Calculated properties

RPBE//rev-vdW-DF2 run on surface reaction SiI₃N(CH₃)₂* → SiI₂N(CH₃)₂* + I* over ZrSi₂(021), Si-terminated, axes c < a < b (remark: the reactant is unbound in this method, so this means little) finished: transition-state energy relative to the adsorbed reactant = 0.04 eV